Compound & Symmetry & System & Theory & Remark & Result & experiment \\
\hline
orthorhombic ZnSiN2 & - & -1% uniaxial strain along [001] & DFT (PBEsol) & - & hole mass (harmonic mean over directions) 1.137 m_e; energy relative to the unstrained cell 1.378 meV/atom; uniaxial stress, positive in tension -3.905 GPa & - \\
Sn2CO6 & C222, No. 21 & - & DFT (PBEsol) & doubtful & hole mass (harmonic mean over directions) 5.091 m_e & - \\
NiO & R-3m, No. 166 & +1% biaxial strain in the (11-20) plane & DFT (PBEsol) & doubtful & hole mass (harmonic mean over directions) 0.808 m_e & unstrained NiO (rocksalt, Fm-3m): hole mass = 6 m_e \\
BaPbZr2O6 & Cm, No. 8 & -2.25% biaxial strain in the (100) plane & mBJ & - & hole mass (harmonic mean over directions) 1.778 m_e & - \\
Zn2TiGeO6 & R3, No. 146 & - & DFT (PBE) & - & hole mass (harmonic mean over directions) 2.949 m_e; shear modulus (Hill average) 82.67 GPa; Young's modulus (Hill average) 214.0 GPa; elastic constant C11 330.4 GPa; elastic constant C12 147.4 GPa & - \\
AlGa3N4 & P3m1, No. 156 & -0.75% uniaxial strain along [11-20] & DFT (PBE) & - & hole mass (harmonic mean over directions) 0.533 m_e & - \\
NaLiS2 & P6_3/mmc, No. 194 & +1.5% biaxial strain in the (0001) plane & WC & - & hole mass (harmonic mean over directions) 0.756 m_e; energy relative to the unstrained cell 1.932 meV/atom; mean in-plane stress, positive in tension 1.024 GPa & - \\
Ba2TiZrO6 & P4/mmm, No. 123 & at 4.5 GPa & DFT (PBEsol) & doubtful & hole mass (harmonic mean over directions) 1.157 m_e & - \\
Mg2SiO4 & P-3m1, No. 164 & +2% uniaxial strain along [0001] & DFT (r2SCAN) & - & hole mass (harmonic mean over directions) 3.612 m_e; energy relative to the unstrained cell 4.207 meV/atom; uniaxial stress, positive in tension 6.740 GPa & - \\
K2TiCl6 & P2_1/c, No. 14 & on the lattice of K2SnCl6 & DFT (LDA) & doubtful & hole mass (harmonic mean over directions) 2.893 m_e & - \\
WSeO6 & P4mm, No. 99 & - & DFT (PBEsol) & doubtful: the gap is so narrow that the bands may be inverted & hole mass (harmonic mean over directions) 1.506 m_e & - \\
BaSrO2 & R-3m, No. 166 & - & WC & doubtful & hole mass (harmonic mean over directions) 1.118 m_e & - \\